Simulation summary

- Sc5SiSe4 in I4/m: r2SCAN surface energy γ of the lowest-energy face in its most stable termination 0.61 J/m², Φ (lowest-energy face, lowest-energy termination) 3.12 eV
- orthorhombic MoCr₂C(0 2 1) surface in Cmcm, No. 63, spin-paired calculation: r2SCAN work function Φ 4.61 eV
- CuPtAsSe2 in Cmc21: r2SCAN formation energy from the elements -0.41 eV/atom
- rhombohedral ScZrN₂ in R3̄m, No. 166: r2SCAN G-modulus 174 GPa, tensile modulus 419 GPa
- InGaAl2O6 in Pna21, (011) surface: r2SCAN (remark: may be polar) specific surface energy 1.23 J/m²
- rhombohedral BaPb₂H₂(CO₃)₂ in R3̄m, No. 166: r²SCAN+rVV10 G-modulus 23 GPa, tensile modulus 60 GPa
- trigonal Zr₆Al₂₄C₂₄O in P31m, No. 157, spin-paired calculation: r2SCAN crystal density 3.85 g/cm^3, E_coh 5.95 eV/atom, electronic density of states at the Fermi level N(EF) 0.231 per eV per atom
- cubic Ti₂ReZn in Fm3̄m, No. 225: r2SCAN K0 180 GPa
- rhombohedral V₃Ru₄Si(112̄3) surface in R3̄m, No. 166: r2SCAN specific surface energy 2.74 J/m²
- hexagonal Na₃Sc₂Pb₃ in P6₃/mcm, No. 193: r2SCAN formation energy from the elements -0.37 eV/atom
- ZrCoBC in P4/nmm, (001) surface: r2SCAN work function Φ 4.10 eV
- Mg2Zr2Ti in I4/mmm: r2SCAN G-modulus 41 GPa, tensile modulus 101 GPa
- dolomite-type BaSn(BO₃)₂: r2SCAN interband spacing to the next-higher band at the electron band edge 2.38 eV, closest approach in energy of the top valence band to the next lower band around the VBM 0.10 eV, smallest principal effective mass of holes 4.57 mₑ, maximum eigenvalue of the hole effective-mass tensor 9.33 mₑ, energy separation between the VBM and the opposite-spin valence band edge 0.00 eV, splitting between the top two valence bands at the VBM 0.31 eV
- monoclinic Bi₂O₂(SO₄) in C2/c, No. 15: HSE06 average volume per atom 13.3 Å3/atom
- rhombohedral Sb₃AsS₆ in R3m, No. 160: r²SCAN+rVV10 average volume per atom 23.3 Å3/atom
- tetragonal MnInAlSe₄ in I4̄, No. 82: r2SCAN maximum local magnetic moment 4.31 μB, magnetic polarization J 0.00 T, energy gain of the FM state over the most stable alternative spin configuration -6 meV per magnetic atom